First-principles data

At the r2SCAN level, a Zn atom (neighbours O at 1.92, 1.93 and 2.01 Å; H at 1.66 Å; nearest metal Zn at 2.93 Å; 1.66 Å from the defect) at interstitial H (charge -1; as H on metal; nearest metals Zn at 1.7 Å, Zn at 1.7 Å, Ga at 2.8 Å, Zn at 3.4 Å and Ga at 3.5 Å) in glassy InGaZnO<sub>4</sub> (remark: such values missed their lab check; a learned potential made the glass; usually not the lowest form at this charge; includes a lasting rearrangement of the glass) shows a ⁶⁷Zn C_Q of 10.3 MHz and an asymmetry η<sub>Q</sub> of the quadrupole coupling tensor of 0.69.